the reaction H2* + Br* → HBr* + H* on Al-terminated γ-TiAl(110) was studied in rev-vdW-DF2 (remark: this method missed its lab check; only an estimate, as no saddle converged), where its transition-state energy relative to the separately adsorbed reactants equals 1.51 eV.

CH3C(O)2CHC(CH3)O* + O* → CH3C(O)2CHC(CH2)O* + OH* on Mo(111) was studied in optB88-vdW//rev-vdW-DF2 (remark: the same calculation in rev-vdW-DF2 missed its lab check), where its transition-state energy relative to the separately adsorbed reactants equals 0.60 eV.

CH3NCCH* + O* → CH2NCCH* + OH* on Ru(10-11) was studied in r2SCAN+rVV10//rev-vdW-DF2 (remark: the same calculation in rev-vdW-DF2 missed its lab check), where its transition-state energy relative to the separately adsorbed reactants equals 1.74 eV.

the Cl ligand transfer (C5H5)TiCl3(a) + AlCl2(a) → (C5H5)TiCl2(a) + AlCl3(a) on the (110) face of Al3Ti terminated by aluminum was studied in optB88-vdW//rev-vdW-DF2 (remark: the same calculation in rev-vdW-DF2 missed its lab check; the path may rise further; only an estimate, as no saddle converged), where its transition-state energy relative to the separately adsorbed reactants equals 0.11 eV.